{"compound": "Cu₂PtAl", "space_group": "No. 216", "method": "DFT (r2SCAN)", "optical dielectric constant (real part, 633 nm)": -8.0, "ε_2 at 633 nm": 4.8}
{"compound": "Mo₃Mn₃N", "space_group": "No. 227", "method": "DFT (r2SCAN)", "saturation magnetic polarisation J_s [T]": 0.32, "P(E_F) [%]": 20}
{"compound": "GdTaO4", "space_group": "Cmc21", "method": "DFT (r2SCAN)", "average electron effective mass [m_0]": 1.60}
{"compound": "MgTaPd₂", "space_group": "No. 123", "method": "DFT (r2SCAN)", "width of the photon-energy range with hyperbolic dispersion [eV]": 0.00, "mean interband ε″ (800–2500 nm)": 36}
{"compound": "Cs₂Rb₃UO₆", "space_group": "No. 12", "method": "r2SCAN shifted to the HSE06 gap", "computed absorption onset relative to the band gap [eV]": 0.05, "threshold energy for direct absorption of 10 per micrometer [eV]": 0.98, "α_direct at λ = 589 nm [per μm]": 1.9, "ideal PCE at 0.5 μm absorber thickness (direct transitions only) [%]": 19.0}
{"compound": "Ba₂Cu₆As₃", "space_group": "No. 189", "method": "DFT (r2SCAN)", "average Bader volume per Ba atom [Å³]": 28.0, "average Bader volume per Cu atom [Å³]": 15.4, "average Bader volume per As atom [Å³]": 28.6}
{"compound": "Ca₂PdPt₃Si₄", "space_group": "No. 115", "method": "DFT (r2SCAN)", "computed band gap [eV]": 0.00}
{"compound": "WCoPt₆", "space_group": "No. 12", "method": "r2SCAN + SOC", "magnetocrystalline anisotropy constant [MJ/m³]": 2.03, "magnetocrystalline anisotropy energy [meV per magnetic atom]": 1.5, "magnetic anisotropy field H_K [T]": 22, "dimensionless magnetic hardness (κ)": 6.81, "BH_max limit [kJ/m³]": 11, "spin contribution to the magnetization [T]": 0.23}